Calculated properties

Task: estimate the r2SCAN+SOC result for Sc6PtCu5 (Cmmm).
Answer: calculated band-gap energy 0.00 eV

Q: What does r²SCAN give for the Mg_La[0] defect (site 1 of 5) in MgLa12Al3 (P4/mmm) (supercell size: 32 atoms, reference: pure elements)?
A: The formation energy E_f is -0.16 eV.

Q: What does HSE06+D3 give for HfZrS2Se2 (P21/m)?
A: The average layer spacing d_avg is 6.229 Å.

Task: estimate the mBEEF result for the (001) SrAg2GeS4 surface (I222) (3.8 Å thin film) (remark: doubtful: it includes the strain energy of another functional's geometry).
Answer: specific surface energy 0.34 J/m^2

Task: estimate the sX-LDA result for the Zn_Sn defect in Mg9GaSn2 (P4/mmm) (1 out of 8).
Answer: near-Fermi-level density of states (DOS, window half-width ≈ 0.4 eV) 0.353 states/eV per atom

Task: estimate the r2SCAN+SOC result for the Ba_i[0] defect in Ba4CaAl5Sn (P-6m2) (supercell size: 33 atoms, reference: pure elements) (remark: doubtful: it includes the strain energy of another functional's geometry).
Answer: formation energy E_f 2.29 eV

Task: estimate the r²SCAN result for the V_Pd[0] defect (next to 4 Cu and 8 Pd) in Pd6CuBi (P4/mmm) (32-atom simulation cell).
Answer: average outward displacement of the defect's nearest neighbors -0.060 Å and maximum host-atom displacement 0.120 Å

Task: estimate the HISS result for Ti2InS (R-3m).
Answer: near-Fermi-level density of states (DOS, window half-width ≈ 0.4 eV) 0.569 states/eV per atom

Task: estimate the r2SCAN+SOC result for ScZrBi (P4/nmm).
Answer: cell volume per atom 24.4 Å³/atom

Task: estimate the r2SCAN+SOC result for Cl substituting for C in Nb2CN (P63/mmc) (1 in 8).
Answer: near-Fermi-level density of states (DOS, window half-width ≈ 0.4 eV) 0.393 states/eV per atom

Task: estimate the GGA-PBEsol result for HfTiSiGeO8 (Imm2).
Answer: hole effective mass mh* harmonically averaged over directions 1.677 m_0 and max. Γ phonon freq. (computed cell) 859.4 1/cm

Q: What does r²SCAN give for the Pt_Sc[0] defect in Sc2Pt3CuSi4 (P-4m2) (40-atom simulation cell)?
A: The near-Fermi-level density of states (DOS, window half-width ≈ 0.4 eV) is 0.373 states/eV per atom.